Crystal & System & Theory & Remark & Result \\
\hline
bare monoclinic ZrO2(-111) & Si atom (in Cl4Si2; bonded to 2 Cl and Si, and to O of the surface; one of 2 alike) of reacted Si2Cl6 (split into Cl4Si2 (on O and Zr) and 2 × Cl (on Zr)), coverage 0.75 per nm² & PBEsol ΔSCF on r²SCAN+rVV10 geometries & its lab check passed, but had no case like this; other products may be lower & Si 2p3/2 binding energy (referenced to the vacuum level of the adsorbate-free surface, calibrated to one measured line) 107.66 eV \\
bare NiSi(010), in the setting Pnma, whose b is the shortest axis & surface Si atom (bonded to 4 Ni and Si, and to Cl of the adsorbate; 0.1 Å above the adsorbate-free surface's top heavy atom; one of 2 alike) beside reacted Cl2 (split into 2 × Cl (on Si)), coverage 0.89 per nm² & PBEsol ΔSCF on r²SCAN+rVV10 geometries & its lab check passed, but had no case like this; the thin slab distorts; the surface is metastable, as it has a lower form; other products may be lower & Fermi-referenced Si 2p3/2 XPS binding energy calibrated to a single measured peak 100.00 eV; Si 2p3/2 binding energy shift relative to the substrate peak 0.23 eV \\
amorphous Si3N4 with 4.3 NH2 and 4.3 NH per nm² & surface Si atom (bonded to 4 N; 2.6 Å below the surface's top heavy atom; one of 12 alike) & r²SCAN ΔSCF on r²SCAN+rVV10 geometries & its lab check passed, but had no case like this; one small patch, and a learned potential made the glass; the surface is metastable, as it has a lower form & silicon 2p3/2 ionisation energy referred to the vacuum level and calibrated against one measured line 105.38 eV; Si 2p3/2 binding energy shift relative to the substrate peak 0.15 eV; initial-state component of the Si 2p3/2 binding energy shift with respect to the substrate line 0.05 eV; screening component of the substrate-referenced silicon 2p3/2 binding-energy shift 0.10 eV \\
bare RuAl(110) & Si atom (in C6H18N3Si; bonded to 3 N, and to Ru of the surface) of reacted SiH(NMe2)3 (split into C6H18N3Si (on Ru) and H (on Ru)), coverage 1.00 per nm² & r²SCAN ΔSCF on r²SCAN+rVV10 geometries & its lab check passed, but had no case like this; other products may be lower & Fermi-referenced Si 2p3/2 XPS binding energy calibrated to a single measured peak 100.46 eV \\
(111)-oriented CoSi₂ with a bare surface ending in the atomic planes Si, Co, Si & surface Si atom (bonded to 3 Co and 2 Si, and to Cl of the adsorbate; level with the adsorbate-free surface's top heavy atom) beside reacted InCl3 (split into Cl2In (on Co and Si) and Cl (on Co and Si)), coverage 0.91 per nm² & r²SCAN ΔSCF on r²SCAN+rVV10 geometries & its lab check passed, but had no case like this; other products may be lower & Fermi-referenced Si 2p3/2 XPS binding energy calibrated to a single measured peak 99.66 eV; Si 2p3/2 binding energy shift relative to the substrate peak 0.27 eV; initial-state component of the Si 2p3/2 binding energy shift with respect to the substrate line 0.31 eV; screening component of the substrate-referenced silicon 2p3/2 binding-energy shift -0.04 eV \\
bare α-Al2O3(0001) & Si atom (bonded to 3 Cl and Si; one of 2 alike) of intact adsorbed Si2Cl6, coverage 0.73 per nm² & r²SCAN ΔSCF on r²SCAN+rVV10 geometries & its lab check passed, but had no case like this; at best metastable, as a reacted form is lower & Si 2p3/2 binding energy (referenced to the vacuum level of the adsorbate-free surface, calibrated to one measured line) 109.18 eV \\
dehydrated amorphous SiO₂ surface exposing strained silicon atoms and bearing 1.4 free OH groups per square nanometer & surface Si atom (bonded to 3 O, and to O of the adsorbate; 1.0 Å below the adsorbate-free surface's top heavy atom) beside adsorbed atomic O, coverage 0.69 per nm² & r²SCAN ΔSCF on r²SCAN+rVV10 geometries & its lab check passed, but had no case like this; one small patch, and a learned potential made the glass; the surface is metastable, as it has a lower form; a bond of the surface opens & Si 2p3/2 binding energy (referenced to the vacuum level of the adsorbate-free surface, calibrated to one measured line) 109.01 eV; Si 2p3/2 binding energy shift relative to the substrate peak 0.20 eV; initial-state component of the Si 2p3/2 binding energy shift with respect to the substrate line 0.12 eV; screening component of the substrate-referenced silicon 2p3/2 binding-energy shift 0.08 eV \\
4H-SiC(0001), with one OH on each top Si atom & Si atom (in C3H9Si; bonded to 3 C, and to O of the surface) of the adsorbed product of the step O-H* + SiMe3(NMe2) → O-SiMe3* + HNMe2, coverage 1.02 per nm² & HSE06 ΔSCF on r²SCAN+rVV10 geometries & its lab check passed, but had no case like this; an idealized termination; the product may have lower forms & Si 2p3/2 binding energy (referenced to the vacuum level of the adsorbate-free surface, calibrated to one measured line) 105.79 eV; Si 2p3/2 binding energy shift relative to the substrate peak 0.32 eV \\
(2×1)-reconstructed Si(100) surface with one Si–OH and one Si–H per dimer, all Si–OH on the same side of the row & surface Si atom (bonded to 3 Si, and to F of the adsorbate; 2.8 Å below the adsorbate-free surface's top heavy atom; one of 2 alike) beside reacted ClF3 (split into Cl (on Si) and 3 × F (on Si)), coverage 0.85 per nm² & HSE06 ΔSCF on r²SCAN+rVV10 geometries & other products may be lower & Si 2p3/2 binding energy (referenced to the vacuum level of the adsorbate-free surface, calibrated to one measured line) 104.66 eV; Si 2p3/2 binding energy shift relative to the substrate peak 0.98 eV \\
bare AlN(10-10) & Si atom (bonded to 2 H and 2 Cl) of intact adsorbed SiH2Cl2, coverage 1.08 per nm² & PBEsol ΔSCF on r²SCAN+rVV10 geometries & its lab check passed, but had no case like this; at best metastable, as a reacted form is lower; less sure, as electrons probably drifted into a level that the hole pulls down & Si 2p3/2 binding energy (referenced to the vacuum level of the adsorbate-free surface, calibrated to one measured line) 108.19 eV \\
Si₀.₅Ge₀.₅(100)-(2×1):H with one H per dimer atom & surface Si atom (bonded to Si and 2 Ge, and to O of the adsorbate; level with the adsorbate-free surface's top heavy atom) beside reacted acetylacetone (enol) (turned into C5H9O2 (with H from the slab, on Si)), coverage 0.82 per nm² & r²SCAN ΔSCF on r²SCAN+rVV10 geometries & one random arrangement of the alloy; other products may be lower & Si 2p3/2 binding energy (referenced to the vacuum level of the adsorbate-free surface, calibrated to one measured line) 104.79 eV; Si 2p3/2 binding energy shift relative to the substrate peak 0.84 eV; initial-state component of the Si 2p3/2 binding energy shift with respect to the substrate line 0.51 eV; screening component of the substrate-referenced silicon 2p3/2 binding-energy shift 0.33 eV \\
TiN(111), with a full layer of O in the places of the next N, and H on one O in three & Si atom (in C6H19N2Si, which has no bond to the surface; bonded to 2 N and 2 C) of reacted SiMe2(NMe2)2 (turned into C6H19N2Si (with H from the slab, with no bond to the surface)), coverage 1.08 per nm² & RPBE ΔSCF on r²SCAN+rVV10 geometries & its lab check passed, but had no case like this; an idealized termination; other products may be lower; the hole is probably overscreened in this small cell; a charge-transfer final state, so the main line may lie higher & Fermi-referenced Si 2p3/2 XPS binding energy calibrated to a single measured peak 103.11 eV \\
uncovered (110) face of molybdenum & Si atom (in H6NSi3; bonded to 2 H and N, and to 2 Mo of the surface; one of 3 alike) of reacted trisilylamine (split into H7NSi3 (on Mo) and 2 × H (on Mo)), coverage 0.89 per nm² & r²SCAN ΔSCF on r²SCAN+rVV10 geometries & its lab check passed, but had no case like this; other products may be lower & Fermi-referenced Si 2p3/2 XPS binding energy calibrated to a single measured peak 100.07 eV \\